Computed values

bare TiN(100) surface, reaction Mo(NMe2)4 → Mo(NMe2)3* + NMe2* (Mo(NMe2)4 = tetrakis(dimethylamido)molybdenum), 1.16 nm² supercell, gas pressure 10 Pa by transition-state theory on r2SCAN+rVV10 (remark: this method missed its lab check on sticking probabilities; a higher saddle may lie on the way; a structure isn't fully relaxed; crowded by its periodic images; the path was followed in a higher electronic state; with estimated vibrations) → log10 A (s⁻¹), reaction from the adsorbed state, 250 °C 11.7, decadic logarithm of the rate coefficient in s⁻¹ for reaction out of the adsorbed state at 250 °C 3.1
amorphous ternary oxide containing indium and zinc in a mole ratio of 1 to 3, O atom (neighbours Zn at 1.97 Å (which has 5 O), Zn at 2.00 Å (4 O), In at 2.13 Å (5 O), In at 2.16 Å (6 O); 2.56 Å from the defect) at interstitial H (charge -1; as H on metal; nearest metals In at 2.0 Å, In at 2.1 Å, Zn at 2.4 Å, Zn at 2.6 Å and Zn at 2.7 Å) by HSE06 ΔSCF on r2SCAN geometries (remark: not checked against measurements; a learned potential made the glass; usually not the lowest form at this charge; without the cell's charged background, about 0.2 eV higher per unit of positive charge) → ΔBE(O 1s) relative to the O mean in the defect-free film -0.04 eV
interstitial F in the subsurface of Al/Rh-terminated RhAl(110), 1.3 F atoms/nm², lowest-energy site 2.15–4.3 Å below the surface by BEEF-vdW on rescaled rev-vdW-DF2 geometries (remark: the same calculation in rev-vdW-DF2 missed its lab check on pure metals) → ΔE_abs = E(host + F) + ½ E(H2, gas) − E(host) − E(HF, gas) 3.60 eV
low-density amorphous SiO2 network, one H2 molecule by r2SCAN+rVV10 (remark: not checked against measurements; the glass is a bond-switching model; in some cells the top is approximate, as no saddle converged, or one of the path's saddles is unconfirmed, so the barrier may be too low) → median permeation barrier over 5 cells (highest point on the lowest-barrier path through the glass, relative to the free gas) -0.05 eV, permeation barrier height ΔE‡ + ΔZPE (highest point of the easiest path through the glass minus the free gas, median of 5 cells) 0.00 eV, 5-cell median of the bottleneck energy on the easiest diffusion path through the glass, relative to the most stable site 0.07 eV, ZPE-corrected diffusion barrier (highest point on the lowest-barrier path through the glass, relative to the most stable site, median of 5 cells) 0.07 eV
Si2H6* + F* → SiH3SiH2* + HF* on the Si-terminated C49-TiSi2(021) surface (lattice parameters a < c < b) by harmonic transition-state theory on optB88-vdW//rev-vdW-DF2 (remark: the same calculation in rev-vdW-DF2 missed its lab check on barriers; a lower path, on which other bonds change too, may exist) → log₁₀(k1/s⁻¹), forward step, per site with θ = 1 for each adsorbed reactant, T = 200 °C -1.4, log₁₀(k1/s⁻¹), forward step, per site with θ = 1 for each adsorbed reactant, T = 300 °C 1.1, log₁₀(k1/s⁻¹), forward step, per site with θ = 1 for each adsorbed reactant, T = 400 °C 2.9, log₁₀(k_−1/s⁻¹), reverse step, per site with θ = 1 for each reacting adsorbate, T = 300 °C 5.8
splitting of adsorbed C2 into 2 adsorbed carbon atoms on the (111) surface of copper by RPBE//rev-vdW-DF2 (remark: only an estimate, as no saddle converged; the top lies below the separated reactants or products) → energy barrier for the surface reaction from the adsorbed initial state 2.86 eV
bare RuAl(110) surface, surface Ru atom (bonded to H, 6 Al and 4 Ru; level with the adsorbate-free surface's top heavy atom; one of 2 alike) beside reacted SiH3(NMe2) (split into C2H7NSi (on Al and Ru) and 2 × H (on Ru)), surface coverage 1.00 nm⁻² by r2SCAN ΔSCF on r2SCAN+rVV10 geometries (remark: its lab check passed, but had no case like this; other products may be lower) → Ru 3d5/2 relative binding energy (substrate line set to zero) -0.02 eV, Ru 3d5/2 core-level shift excluding final-state screening, relative to the same line of the substrate 0.10 eV, core-hole screening contribution to the Ru 3d5/2 BE shift relative to the substrate signal -0.12 eV
monoclinic (P21/c) ZrO2 with Al on 6.25% and Ge on 3.12% of cation sites and compensating vacancies on 1.56% of O sites, no applied stress, one SQS realization with cell contents Zr29Al2GeO63 by r2SCAN+rVV10 → effective coordination number (ECN) of Al 5.1, mean bond length of aluminum atoms 1.910 angstrom, effective coordination number (ECN) of Zr 6.5, mean bond length of zirconium atoms 2.129 angstrom, effective coordination number (ECN) of Ge 5.4, mean bond length of germanium atoms 1.902 angstrom
gaseous AlMe2(SiMe3), name: dimethyl(trimethylsilyl)aluminium by ωB97M-V//ωB97X-D3(BJ) (remark: not checked against measurements) → vertical IP 8.29 eV, adiabatic ionization potential 7.50 eV, adiabatic electron affinity 0.19 eV, vertical detachment energy of the anion 0.85 eV
gaseous BH(NH2), name: amidohydridoboron by binary-encounter-Bethe (BEB) theory on Hartree-Fock orbitals with an ωB97M-V threshold (remark: not checked against measurements) → electron-impact total ionization cross section (TICS) at 50 eV 4.80 Å², electron-impact total ionization cross section (TICS) at 70 eV 5.01 Å², electron-impact total ionization cross section (TICS) at 100 eV 4.82 Å², electron-impact total ionization cross section (TICS) at 200 eV 3.77 Å², electron-impact total ionization cross section (TICS) at 500 eV 2.20 Å², electron-impact total ionization cross section (TICS) at 1000 eV 1.33 Å²
electron-induced loss of a singly charged fluorine cation from gas-phase BiF3 leaving neutral BiF2 and 2 free electrons by B2GP-PLYP-D3(BJ)//ωB97X-D3(BJ) (remark: not checked against measurements) → thermochemical reaction threshold ΔE(0 K) 21.75 eV
F⁻ + AsBr dissociation channel of isolated AsFBr⁻ by ωB97M-V//ωB97X-D3(BJ) (remark: not checked against measurements; a ground state's spin is unsure) → energy change on dissociation at 0 K 2.56 eV
gas-phase reaction In(NMe2)2(OH) → In(NMe2)(OH) + NMe2 by a collision-limit estimate on ωB97M(2)//PBE0-D3(BJ) (remark: not checked against measurements) → log10 of an upper bound on the high-pressure rate constant in s⁻¹ at 200 °C -6.5, log10 of an upper bound on the high-pressure rate constant in s⁻¹ at 300 °C -1.9, log10 of an upper bound on the high-pressure rate constant in s⁻¹ at 400 °C 1.3
amorphous indium zinc oxide (1:1 In:Zn) with one O replaced by F, site: O, original coordination: 4 In (2.08, 2.09, 2.26, 2.33 Å) by HISS (remark: a learned potential made the glass; not checked against measurements; one site in one model) → O vacancy filling energy relative to ½F2 (q = +2 empty, q = +1 filled, EF at the CBM, negative if exothermic) -4.84 eV
β-Si3N4(0001) with 6.0 NH2 and 6.0 NH per nm², C atom (bonded to 2 H, C and Zn; one of 2 alike) of intact adsorbed ZnEt2, coverage 0.67 per nm² by PBEsol ΔSCF on r2SCAN+rVV10 geometries (remark: not checked against measurements) → core-level C 1s binding-energy shift (relative to C bonded to 2 H, C and Zn in gaseous ZnEt2) -2.24 eV
elementary step N2H4(ad) → NH2NH(ad) + H(ad) on acac-modified Ru(0001) (ligand density 1.9 nm⁻²), 1.59 nm² cell, acac: acetylacetonate by rev-vdW-DF2 (remark: not checked against measurements) → reaction energy at infinite separation of the adsorbed species 0.03 eV